Q: What does HISS+SOC give for tetragonal Zn2PtAg [P4/mmm, No. 123] (remark: doubtful)?
A: The average vF is 12.93 10⁵ m/s.

Task: estimate the DFT-PBEsol result for cubic IrAu3 [Pm-3m, No. 221].
Answer: average vF 3.885 10⁵ m/s, Hill shear modulus 28.27 GPa, Young's modulus E in the Hill approximation 81.26 GPa, elastic modulus C11 232.3 GPa, elastic modulus C12 208.1 GPa and elastic modulus C44 49.27 GPa